DFT results

When the recoil ejection of HfCl from the surface of amorphous HfO2 with 6.7 OH per nm², then modified (added HCl: 0.8 per nm²) (kick along the outward normal to the group HfCl as a whole, which has 6 Hf-O bonds to the surface and whose Hf lies 3.26 Å below the highest atom, 1.19 nm² cell at 0 K) is calculated with r2SCAN meta-GGA (remark: a learned potential made the glass), the mean length of its Hf-O bonds to the surface before the kick is 2.19 Å, the Hf-Cl bond length within the group before the kick is 2.61 Å, the Σq_Bader of the group before the kick is 1.87 e, the Bader effective charge of the struck hafnium atom before momentum transfer is 2.62 e and the average Bader charge on the bonded O neighbours prior to recoil is -1.30 e.